Computed values

Compound; Symmetry; Case; Method; Result
alpha-LiAlO2; R-3m, No. 166; ε_biax = -1.2% in the (0001) plane; rigid-ion Morse (force field); "E(ε) − E(0) 3.852 meV atom⁻¹; direction-averaged in-plane stress σip (positive for tension) -6.610 GPa"
YIn2N3; Immm; +0.8% biaxial strain in the (001) plane; PET-OMat-S (machine-learned potential); "E(ε) − E(0) 1.859 meV atom⁻¹; direction-averaged in-plane stress σip (positive for tension) 2.678 GPa"
cubic diamond (C); -; [001] axis strained uniaxially by -2%; MACE-MPA-0 (machine-learned potential); "E(ε) − E(0) 5.004 meV atom⁻¹; σ_uniaxial (tensile > 0) -14.20 GPa"
Cd2SeTe; P3m1, No. 156; ε_biax = +0.8% in the (0001) plane; bond-order (force field); "E(ε) − E(0) 1.087 meV atom⁻¹; direction-averaged in-plane stress σip (positive for tension) 0.684 GPa"